Computed values

HISS+SOC gives a (100) slab of ordered InP0.6Sb0.4 (C2, #5) (9.7-Å-thick slab) an E_vac − E_VBM of 4.81 eV.

HLE17 predicts that a Cl dopant on an I site in H2 I1 Rb1 Se1 (Pmma, #51) (with 12.5% chlorine) has a computed largest gap near EF of 4.577 eV and a computed ε(lowest unoccupied) − ε(highest occupied) of 4.577 eV.